Calculations on BaNiSi(001) in No. 64 (11.3 Å slab) with r2SCAN yield a specific surface energy of 1.2 J/m^2.

With r2SCAN-L, we obtain for Mn$_{2}$CoFe$_{3}$ in No. 164 a density of states within about 0.4 eV of the Fermi energy of 0.996 states/eV per atom, a spin polarisation in the vicinity of the Fermi level of 36.29 % and a max. atomic spin moment m$_{s}$ of 2.182 Bohr magnetons.